Formula	Space group	Case	Theory	Remark	Result
K2MoO3S	P-1	Se substituting for S, 1 in 4	DD-RSH-CAM	-	calculated maximum bandgap in the neighbourhood of the Fermi energy 5.684 eV; calculated gap between the highest occupied and lowest unoccupied levels 5.684 eV
CrIr3	Pm-3m	Ni substituting for Ir, 16.7% Ni	GGA-PBEsol	-	length of lattice vector a 3.742 Å; average nearest-neighbor distance at the 12-coordinate dopant site 2.646 Å; atomic volume change ΔΩ/Ω0 -2.721 %
Ta3Sc2C4	C2/m	-	r²SCAN	-	average volume per atom 12.8 Å³ per atom
Sr2HfSnO6	P21/c	-	GGA-PBEsol	-	calculated maximum bandgap in the neighbourhood of the Fermi energy 4.181 eV; calculated gap between the highest occupied and lowest unoccupied levels 4.181 eV
Ti3VC2N2	C2/m	(010) surface, 6.0 Å film	HSE06	doubtful: the average over energy may be far from the value at the Fermi level itself, and can even change the other way	density of electronic states g(E) within roughly 0.2 eV on either side of the Fermi level 0.359 states/eV per atom
GaPd2MgSr	I-4m2	(100) surface, film 8.4 angstroms in thickness	r²SCAN	-	γ_surf 0.95 J m⁻²
Ir8Cr	I4/mmm	substitutional Zn on the Ir site (Zn(Ir)) (next to 1 Cr and 11 Ir), site fraction 1/24	r²SCAN	-	ΔE_sub 0.35 eV
W3VTa2	P4/mmm	-	r²SCAN	-	density of electronic states g(E) within roughly 0.4 eV on either side of the Fermi level 0.773 states/eV per atom
Mo2W3Ta3	P-1	neutral Mo-on-Ta antisite defect (Mo(Ta)) (next to 2 Mo and 6 W), supercell of 32 atoms	r2SCAN+SOC	-	density of electronic states g(E) within roughly 0.4 eV on either side of the Fermi level 0.468 states/eV per atom
In8Cd	I4/mmm	-	r²SCAN	-	density of electronic states g(E) within roughly 0.4 eV on either side of the Fermi level 0.410 states/eV per atom
HfLa4As5	I4	(100) surface, film 14.1 angstroms in thickness	r²SCAN	-	E_vac − EF 3.20 eV
HfNH	F-43m	substitutional As on the N site (As(N)), doped with 12.5% arsenic	r²SCAN	-	calculated maximum bandgap in the neighbourhood of the Fermi energy 1.793 eV; calculated gap between the highest occupied and lowest unoccupied levels 1.793 eV